eta2-CuAl, (110) top surface, current along [1-10], single crystal with fully diffuse surfaces by r2SCAN + a Boltzmann size-effect model (remark: not checked against measurements; its bulk resistivity comes from a calculation that missed its lab check) => electrical resistivity as a 5 nm thin film at 295 K 19.1 μΩ-cm, electrical resistivity as a 10 nm thin film at 295 K 12.9 μΩ-cm, electrical resistivity as a 20 nm thin film at 295 K 9.38 μΩ-cm
uncovered (0001) face of ruthenium, Cl atom (bonded to Al) of intact adsorbed AlCl3, coverage 0.99 per nm² by r2SCAN+rVV10 (remark: at best metastable, as a reacted form is lower) => r(Cl-Al) 2.11 Å, vertical position with respect to the top non-H surface atom prior to adsorption 3.9 Å
tungsten (W) in Im-3m, cubic, jump of one solute Rh atom into a neighboring W vacancy, 2.74 Å jump with fractional vector 0.5, 0.5, 0.5 by r2SCAN + a wind-force scattering model (remark: this method missed its lab check; its sign is often wrong in transition metals) => electron-wind coefficient K = Z*_wind ρ for current along the jump (negative for a push along the electron flow) -430 μΩ-cm
4H-silicon carbide, Ga_Si-V_C pair, on the hexagonal site of Si and the quasi-cubic site of C, net spin 1 μB at charge 0 and 0 μB at charge -1, in a metastable form at charge 0 by r²SCAN => mass-weighted lattice relaxation ΔQ between the 0 and -1 charge states 2.08 amu^½ Å, maximum atomic displacement between charge states 0 and -1 0.17 Å